DFT results

According to rev-vdW-DF2, BHI(a) → BH(a) + I(a) on the Mo(321) facet has a r(B···I) of the scissile bond in the transition structure of 2.55 Å, a transition-state imaginary-mode wavenumber with immobile slab atoms, sign dropped of 57 cm⁻¹, a Bader charge on the adsorbate in the transition state (net) of -0.88 e and a zero-point energy correction to the forward activation energy of -0.02 eV.